a (101)-oriented AgBaTeF surface (P4/nmm, tetragonal) (Ba-terminated, with AgF beneath, from the bulk band edges) was studied in r2SCAN+rVV10, where its electron affinity equals 1.00 eV.